| formula | space group | system | functional | result |
|---|---|---|---|---|
| ordered MoSe0.25Te1.75 | No. 156 | (0001) biaxial strain, ε = -2.4% | r²SCAN+rVV10 | elastic strain energy 15.69 meV/atom; average of the two in-plane principal stresses (tension taken as positive) -4.217 GPa |
| CrRu2 | No. 12 | +2.4% biaxial strain in (001), no Poisson relaxation | PET-OMat-S (machine-learned potential) | elastic strain energy 27.89 meV/atom; average of the two in-plane principal stresses (tension taken as positive) 13.75 GPa |
| HfNb2P | Cmcm | +3% biaxial strain in the (001) plane | PET-OMat-S (machine-learned potential) | elastic strain energy 23.07 meV/atom; average of the two in-plane principal stresses (tension taken as positive) 6.647 GPa |
| V5Si | Cmmm | +1% biaxial strain in the (001) plane | PET-MAD-S 1.6 (machine-learned potential) | elastic strain energy 2.464 meV/atom; average of the two in-plane principal stresses (tension taken as positive) 2.892 GPa |
| ideal β-cristobalite SiO2 | - | under uniaxial strain of +4.5% in the [111] direction | MACE-MPA-0 (machine-learned potential) | elastic strain energy 22.61 meV/atom; longitudinal stress in uniaxial tension (+) or compression (−) 9.418 GPa |
| Ru4Rh3Co | No. 6 | (001) biaxial strain, ε = +0.8% | MACE-MPA-0 (machine-learned potential) | elastic strain energy 3.358 meV/atom; average of the two in-plane principal stresses (tension taken as positive) 4.830 GPa |
| PbSnO3 | No. 148 | +4.5% strain along [1-100], no Poisson relaxation | r2SCAN | elastic strain energy 15.00 meV/atom; longitudinal stress in uniaxial tension (+) or compression (−) 6.398 GPa |
| Cs2PdF3Br | No. 38 | (001) biaxial strain, ε = -0.75% | SevenNet-0+D3(BJ) (machine-learned potential) | elastic strain energy 0.311 meV/atom; average of the two in-plane principal stresses (tension taken as positive) -0.254 GPa |